Calculated properties

gas-phase reaction [RhCl(CO)2]2 → 2 RhCl(CO)2 by ωB97M-V//PBE0-D3(BJ) (remark: not checked against measurements) => reaction enthalpy for dissociation at 298 K 255.8 kJ mol⁻¹, ΔGr at 298 K and 1 bar 195 kJ mol⁻¹, ΔGr at 500 K and 1 bar 153 kJ mol⁻¹, ΔGr at 700 K and 1 bar 110 kJ mol⁻¹